{"compound": "orthorhombic FePtNi6", "space_group": "Pmm2", "system": "(001) biaxial strain, ε = +1%", "method": "PET-OMat-S (machine-learned potential)", "energy relative to the unstrained cell [meV/atom]": 2.302, "mean in-plane stress, positive in tension [GPa]": 3.144}
{"compound": "orthorhombic W2MoSi6", "space_group": "Fmmm", "system": "+1.5% uniaxial deformation along [001]", "method": "MACE-MPA-0 (machine-learned potential)", "energy relative to the unstrained cell [meV/atom]": 5.084, "uniaxial stress, positive in tension [GPa]": 7.987}
{"compound": "cubic spinel germanium(IV) nitride", "system": "(001) biaxial strain, ε = -0.75%", "method": "DFT-PBEsol", "energy relative to the unstrained cell [meV/atom]": 1.467, "mean in-plane stress, positive in tension [GPa]": -3.108}
{"compound": "wurtzite-derived magnesium germanium nitride", "system": "+0.75% uniaxial deformation along [001]", "method": "SevenNet-l3i5 (machine-learned potential)", "energy relative to the unstrained cell [meV/atom]": 0.489, "uniaxial stress, positive in tension [GPa]": 1.741}
{"compound": "GaAlBAs3", "space_group": "P3m1", "system": "+1.6% biaxial strain in the (0001) plane, other dimensions held", "method": "SevenNet-0 (machine-learned potential)", "energy relative to the unstrained cell [meV/atom]": 4.798, "mean in-plane stress, positive in tension [GPa]": 2.321}
{"compound": "Ti2Nb3N5", "space_group": "R-3m", "system": "-1% biaxial strain in the (11-20) plane", "method": "MACE-MPA-0 (machine-learned potential)", "energy relative to the unstrained cell [meV/atom]": 2.976, "mean in-plane stress, positive in tension [GPa]": -4.665}
{"compound": "BiSbSe3", "system": "sheet, +4.8% biaxial strain in its plane", "method": "SevenNet-0 (machine-learned potential)", "energy relative to the unstrained cell [meV/atom]": 23.74, "mean in-plane stress, positive in tension [N/m]": 2.431}
{"compound": "monoclinic In4S3Se3", "space_group": "P2/m", "system": "under biaxial strain of +3% in the (001) plane, other dimensions fixed", "method": "PBE+D3(BJ)", "energy relative to the unstrained cell [meV/atom]": 17.28, "mean in-plane stress, positive in tension [GPa]": 3.588}
{"compound": "orthorhombic HfZrTi2O8", "space_group": "C222", "system": "-3% uniaxial deformation along [010]", "method": "DFT-r2SCAN", "energy relative to the unstrained cell [meV/atom]": 5.258, "uniaxial stress, positive in tension [GPa]": -4.223}
{"compound": "hexagonal WMoS2Se2", "space_group": "P-6m2", "system": "(0001) biaxial strain, ε = -1.5%", "method": "MACE-MPA-0+D3(BJ) (machine-learned potential)", "energy relative to the unstrained cell [meV/atom]": 7.049, "mean in-plane stress, positive in tension [GPa]": -4.037}
{"compound": "rhombohedral Zr4CN3", "space_group": "R-3m", "system": "under biaxial strain of +2.4% in the (0001) plane, other dimensions fixed", "method": "PET-OMat-S (machine-learned potential)", "energy relative to the unstrained cell [meV/atom]": 23.17, "mean in-plane stress, positive in tension [GPa]": 11.90}
{"compound": "tetragonal Hf2TiVN4", "space_group": "P4mm", "system": "-1.2% uniaxial deformation along [100]", "method": "PET-OMat-S (machine-learned potential)", "energy relative to the unstrained cell [meV/atom]": 1.757, "uniaxial stress, positive in tension [GPa]": -4.289}
{"compound": "m-zirconium oxide", "system": "(100) biaxial strain, ε = -0.8%", "method": "rigid-ion Morse (force field)", "energy relative to the unstrained cell [meV/atom]": 2.141, "mean in-plane stress, positive in tension [GPa]": -3.715}
{"compound": "tetragonal KLaNb2O6", "space_group": "P4/mmm", "system": "[001], [100] shear strain component = +3.6%", "method": "PET-MAD-S 1.6 (machine-learned potential)", "energy relative to the unstrained cell [meV/atom]": 3.638, "shear stress [GPa]": 2.409}
{"compound": "cubic Laves phase NaAu2", "system": "(001) biaxial strain, ε = -1%", "method": "DFT-PBEsol", "remark": "doubtful: it includes the strain energy of another functional's geometry", "energy relative to the unstrained cell [meV/atom]": -2.992}
{"compound": "Ag2PbAsI", "space_group": "P3m1", "system": "-1.5% biaxial strain in the (0001) plane", "method": "PBE+D3", "energy relative to the unstrained cell [meV/atom]": 2.131, "mean in-plane stress, positive in tension [GPa]": -0.824}
{"compound": "hexagonal W3MoS8", "space_group": "P-6m2", "system": "under biaxial strain of -4.5% in the (0001) plane, other dimensions fixed", "method": "CHGNet 0.3.0+D3(BJ) (machine-learned potential)", "energy relative to the unstrained cell [meV/atom]": 57.36, "mean in-plane stress, positive in tension [GPa]": -11.70}
{"compound": "trigonal In2Ga2Se3Te", "space_group": "P3m1", "system": "(0001) biaxial strain, ε = -1.5%", "method": "PBE+D3(BJ)", "energy relative to the unstrained cell [meV/atom]": 3.587, "mean in-plane stress, positive in tension [GPa]": -1.313}
{"compound": "Ta3W2Pt5", "space_group": "P4/mmm", "system": "-2.25% biaxial strain in the (001) plane, other dimensions held", "method": "PET-OMAD-S (machine-learned potential)", "energy relative to the unstrained cell [meV/atom]": 34.64, "mean in-plane stress, positive in tension [GPa]": -16.34}
{"compound": "NaMnH3", "space_group": "Pm-3m", "system": "+1.5% biaxial strain in the (111) plane", "method": "SevenNet-0 (machine-learned potential)", "remark": "not the ground state", "energy relative to the unstrained cell [meV/atom]": 1.160, "mean in-plane stress, positive in tension [GPa]": 1.344}
{"compound": "B2 NiAl", "space_group": "Pm-3m", "system": "+1.6% biaxial strain in the (110) plane, other dimensions held", "method": "EAM (force field)", "energy relative to the unstrained cell [meV/atom]": 6.556, "mean in-plane stress, positive in tension [GPa]": 5.558}
{"compound": "zinc telluride", "system": "-1.5% uniaxial deformation along [110]", "method": "DFT-PBE", "energy relative to the unstrained cell [meV/atom]": 1.276, "uniaxial stress, positive in tension [GPa]": -0.934}
{"compound": "andalusite (Al2SiO5)", "system": "(001) biaxial strain, ε = -2.25%", "method": "MACE-MPA-0 (machine-learned potential)", "energy relative to the unstrained cell [meV/atom]": 9.120, "mean in-plane stress, positive in tension [GPa]": -6.048}
{"compound": "Cd4Se3Te", "space_group": "Cm", "system": "+1.12% shear strain between [010] and [100]", "method": "bond-order (force field)", "energy relative to the unstrained cell [meV/atom]": 0.195, "shear stress [GPa]": 0.194}
{"compound": "tetragonal HgBa2Ca2Zn3O8", "space_group": "P4/mmm", "system": "-0.8% uniaxial deformation along [100]", "method": "PET-OMAD-S (machine-learned potential)", "energy relative to the unstrained cell [meV/atom]": 0.248, "uniaxial stress, positive in tension [GPa]": -0.694}
{"compound": "CuPt-ordered InGaSb2", "system": "(0001) biaxial strain, ε = -2.4%", "method": "PBE+D3(BJ)", "energy relative to the unstrained cell [meV/atom]": 11.21, "mean in-plane stress, positive in tension [GPa]": -2.400}
{"compound": "wurtzite zinc(II) sulfide", "system": "under biaxial strain of +2% in the (0001) plane, other dimensions fixed", "method": "DFT-PBE", "energy relative to the unstrained cell [meV/atom]": 7.336, "mean in-plane stress, positive in tension [GPa]": 3.028}
{"compound": "tetragonal Sr2HfTiO6", "space_group": "P4/mmm", "system": "under biaxial strain of +2% in the (001) plane, other dimensions fixed", "method": "DFT-PBEsol", "energy relative to the unstrained cell [meV/atom]": 12.86, "mean in-plane stress, positive in tension [GPa]": 7.994}
{"compound": "tetragonal sodium perrhenate", "space_group": "I41/a", "system": "(001) biaxial strain, ε = +3.6%", "method": "MACE-MPA-0 (machine-learned potential)", "energy relative to the unstrained cell [meV/atom]": 3.448, "mean in-plane stress, positive in tension [GPa]": 1.028}
{"compound": "rhombohedral GeBiSbTe4", "space_group": "R3m", "system": "+2.4% [1-100] uniaxial strain, lateral dimensions fixed", "method": "DFT (LDA)", "energy relative to the unstrained cell [meV/atom]": 4.782, "uniaxial stress, positive in tension [GPa]": 2.018}
{"compound": "Ga3AlO6", "space_group": "Cm", "system": "+1% biaxial strain in the (100) plane", "method": "MACE-MPA-0 (machine-learned potential)", "energy relative to the unstrained cell [meV/atom]": 1.539, "mean in-plane stress, positive in tension [GPa]": 2.323}
{"compound": "copper tungsten sulfide", "system": "free-standing 2D crystal, biaxial strain ε_∥ = +1%", "method": "DFT-PBEsol", "energy relative to the unstrained cell [meV/atom]": 1.451, "mean in-plane stress, positive in tension [N/m]": 0.640}